Q: What does HSE06 with spin–orbit coupling give for InAs0.1875Sb0.8125/InSb on InAs0.375Sb0.625(001) (remark: a layer has next to no gap)?
A: The conduction band lineup (InSb measured from InAs0.1875Sb0.8125) is 0.242 eV, the valence band lineup (InAs0.1875Sb0.8125 measured from InSb) is -0.124 eV, the calculated band gap of InAs0.1875Sb0.8125 is -0.00460 eV and the calculated band gap of InSb is 0.113 eV.

Q: What does r2SCAN give for CrVSi4 [P2, monoclinic]?
A: The mean atomic volume is 12 Å³ per atom.

Q: What does r²SCAN+rVV10 with HSE06 band edges give for monolayer SnO on Sn(101) (remark: this method failed a lab check: a barrier's change between two contacts, against spectra)?
A: The Schottky barrier Φ_n is 1.79 eV and the Schottky barrier Φ_p is 2.19 eV.

Q: What does r²SCAN+rVV10 with HSE06 band edges give for Pnma YF3(101) on P63/mmc InSe(0001)?
A: The valence band lineup (YF3 measured from InSe) is -4.78 eV and the conduction band lineup (YF3 measured from InSe) is 4.41 eV.

Task: estimate the r²SCAN+rVV10 result for Fm-3m CaS(100) on Fm-3m Na2O(110), fit 2.
Answer: interface separation energy 0.558 J m-2, minimum interfacial distance 2.32 Å and interface dipole (ID) 1.19 eV

Q: What does r²SCAN+rVV10 with HSE06 band edges give for the orthorhombic TaVO5(100)/orthorhombic disilicon dinitride oxide (100) interface?
A: The valence band lineup (TaVO5 measured from Si2N2O) is -0.188 eV and the conduction band lineup (TaVO5 measured from Si2N2O) is -3.34 eV.

Task: estimate the HSE06 with r²SCAN's spin-orbit shift result for CaI2 on ZrS3.
Answer: calculated band gap of ZrS3 2.01 eV and calculated band gap of CaI2 4.65 eV

Task: estimate the r²SCAN+rVV10 result for C2/c VS4(010) on P21/m HfSe3(001).
Answer: interface separation energy 0.241 J m-2, minimum interfacial distance 3.24 Å and interface dipole (ID) -0.547 eV

Q: What does r²SCAN+rVV10 give for P-6m2 GaSe(0001) on I4/mmm BaO2(110), fit 2?
A: The interface separation energy is 0.311 J m-2, the minimum interfacial distance is 3.40 Å and the interface dipole (ID) is 0.711 eV.

Q: What does r²SCAN+rVV10 give for rhombohedral RbErO2(0001) covered by tetragonal Cu2ZnSiTe4(001)?
A: The interface separation energy is 0.251 J m-2, the minimum interfacial distance is 3.79 Å and the interface dipole (ID) is 2.21 eV.

Q: What does HSE06 with spin–orbit coupling give for the GeSn (Sn fraction 0.0625)/gallium arsenide heterojunction on Ge(110)?
A: The valence band lineup (Ge0.9375Sn0.0625 measured from GaAs) is 0.728 eV, the calculated band gap of Ge0.9375Sn0.0625 is 0.482 eV and the calculated band gap of GaAs is 1.31 eV.

Q: What does an optimally tuned hybrid (PBE-based) give for Ca2SF2 [P-3m1]?
A: The calculated E_g^dir − E_g (optimally tuned hybrid) is 0.01 eV, the tuned short-range Fock exchange fraction α is 37.6 % and the ⟨r²⟩ − ⟨r⟩² of the Wannier function used for tuning is 2.53 Å².